WC run on Fe2PtPd (Pmmm), (110) surface, 8.7 Å film finished: density of states within about 0.2 eV of the Fermi level = 0.876 states/eV per atom, spin polarisation near the Fermi level = -61.62 %, largest spin moment on one atom = 3.094 μB
DFT-PBE run on Zr3NbC4 (#166), C(i)[0], periodic cell with 32 atoms finished: density of states within about 0.4 eV of the Fermi level = 0.257 states/eV per atom
DFT-PBE run on CsPbBr3 (I4/mcm), neutral Pb vacancy, 30-atom cell finished: mean outward shift of the defect site's first shell of neighbours = 0.006 Å, largest shift of a host atom = 0.699 Å
DFT-PBE run on Al4N3F3 (#5) finished: mean electron effective mass = 0.34 electron masses
DFT-r2SCAN run on Sc4PdPt3Sb4 (#215) finished: hole mass (harmonic mean over directions) = 0.232 m_e, shear modulus (Hill average) = 57.81 GPa, Young's modulus (Hill average) = 149.4 GPa, highest zone-centre vibration of the computed cell = 254.1 cm⁻¹, energy of mixing from ScPdSb and ScPtSb in the F-43m structure = 1.759 meV/atom, Poisson's ratio (Hill average) = 0.292
DFT-PBE run on L12 Pd3Sn (Pm-3m), neutral Pd vacancy, 32-atom cell, Pd-rich finished: formation energy = 1.15 eV
DFT-PBE run on Fe2Ni3Al5 (#12), (010) facet, 5.9 Å thick layer (remark: doubtful: it includes the strain energy of another functional's geometry) finished: surface energy = 1.98 J/m²
DFT-PBEsol run on TiNbN2 (#141), (001) facet, 4.3 Å thick layer finished: density of states within about 0.2 eV of the Fermi level = 0.638 states/eV per atom
DFT-PBE run on ordered Mg0.5Zn0.5O (#166), H(i)[0], 28-atom simulation cell, with respect to the elemental phases (remark: doubtful: it includes the strain energy of another functional's geometry) finished: formation energy = 3.05 eV
HSEsol run on SnGePI, isolated sheet finished: calculated band gap = 1.44 eV
DFT-PBEsol run on Co2Cu (#164) finished: transverse speed of sound in a polycrystal = 3.170 km/s, elastic Debye temperature = 478.4 K
DFT-PBE run on HfTa2O6 (#164) finished: density of states within about 0.2 eV of the Fermi level = 0.333 states/eV per atom
DFT-r2SCAN run on Bi4Sb2Te9, Bi(Sb)[0] in a sheet, periodic cell with 30 atoms finished: ionization potential = 5.38 eV
HSEsol run on zinc gallium sulfide, Cu(Zn) in a sheet, 1 of 4 replaced finished: calculated widest gap near the Fermi level = 0.674 eV, calculated gap between filled and empty levels = 0.372 eV
DFT (LDA) run on Ga2NAs (#160) finished: density of states within about 0.2 eV of the Fermi level = 0.133 states/eV per atom
PBE+U run on thortveitite-type manganese(II) pyrovanadate, (110) facet, 15.3 Å thick layer finished: net magnetic moment = 0.91 μB per atom